Calculated properties

formula, space group, functional, remark, "energy of mixing ΔE_mix (reference states: In₄NPAs₂ and Al₄NPAs₂, both in space group Pmm2) [meV atom⁻¹]"
Al2In2NPAs2, Pmm2, revTPSS, doubtful: it includes the strain energy of another functional's geometry, 38.68